DFT results

intermetallic CoPd4Ni2Cu in P4mm, +2% biaxial strain in the (001) plane; HSE06 (remark: doubtful: it relaxed to a cell whose proportions differ from the given one's by over 8%); cell volume per atom: 13.7 Å3/atom